Simulation summary

Crystal & Case & Functional & Remark & Core-level Cu 2p3/2 binding energy (from the Fermi level, calibrated to one measured line) [eV] & Core-level Cu 2p3/2 binding-energy shift (relative to the substrate's own line) [eV] \\
\hline
bare (111)-oriented copper surface & surface Cu atom (bonded to 9 Cu, and to F of the adsorbate; level with the adsorbate-free surface's top heavy atom; one of 6 alike) beside reacted XeF2 (split into Xe (with no bond to the surface) and 2 × F (on Cu)), coverage 1.14 per nm² & PBEsol ΔSCF on r2SCAN+rVV10 geometries & its lab check passed, but had no case like this; other products may be lower & 932.37 & -0.44 \\